compound & space group & method & mean electron mass [m_e] \\
\hline
Al3BAs4 & Cm & PBEsol & 0.14 \\